Calculated properties

According to HSE06 on r2SCAN geometries, an O atom (bonded to 2 In and 2 Zn; to 1 In and 2 Zn without the defect; 3.63 Å from the defect) at an O vacancy (charge 0; the missing O was bonded to 3 In; nearest metals In at 1.9 Å, In at 2.1 Å, In at 2.4 Å, Ga at 3.3 Å and Ga at 3.6 Å) in a-InGaZnO4 at a low density of 4.75 g/cm³ (remark: such values missed their lab check; a learned potential made the glass) has a quadrupole coupling C_Q of ¹⁷O of -2.41 MHz.